Calculated properties

orthorhombic CrAgO₂ [Cmcm] / PBEsol+U / calculated energy gap: 1.83 eV [experimental value: CrAgO2 (R-3m): band gap 1.68 eV]
tetragonal Rh₂Zr₂AsP [P4̄m2] / HSE06 / calculated energy gap: 1.77 eV